DFT results

At the PET-OMat-S (machine-learned potential) level, a neutral vacant cobalt site (VCo) (next to 5 Co and 7 Ni) in CoNi in Pmmn, No. 59 (24-atom cell, Ni-rich) shows a formation energy of 1.64 eV.
According to MACE-MPA-0 (machine-learned potential), a neutral interstitial carbon atom (Cᵢ) in CoAl₄ in I4/mmm, No. 139 (25-atom cell, Co-rich) has a formation energy of 0.52 eV.
At the WC level, a neutral vacant barium site (VBa) (11-fold site) in Ba₂SiS₄ in Ama2, No. 40 (28-atom cell, from the pure elements) (remark: doubtful: it includes the strain energy of another functional's geometry) shows a formation energy of 7.78 eV.
According to DFT-HSE06, a neutral interstitial oxygen atom (Oᵢ) in Hf₅Si₄ in P-31m, No. 162 (54-atom cell, Si-rich) (remark: doubtful: it includes the strain energy of another functional's geometry) has a formation energy of -2.11 eV.
At the DFT-r2SCAN level, a neutral nickel antisite on the boron site (NiB) in CaLaPt₂Ni₆B₂ in P6/mmm, No. 191 (36-atom cell, from the pure elements) shows a formation energy of 3.15 eV.
According to DFT-HSE06, a neutral gallium antisite on the antimony site (GaSb) (site 1 of 2) in Ga₈As₅Sb₃ in P-4, No. 81 (32-atom cell, from the pure elements) (remark: doubtful: it includes the strain energy of another functional's geometry) has a formation energy of 1.89 eV.
At the DFT-PBEsol level, a neutral yttrium interstitial (Yᵢ) in YIrZn in P31m, No. 157 (27-atom cell, from the pure elements) (remark: doubtful: a label or description may not fit the structure that was computed) shows a formation energy of 2.27 eV.
According to DFT-HSE06, a neutral vacant zinc site (VZn) (14-fold site) in TaCu₂Zn₃ in P4/mmm, No. 123 (24-atom cell, from the pure elements) (remark: doubtful: it includes the strain energy of another functional's geometry) has a formation energy of 1.41 eV.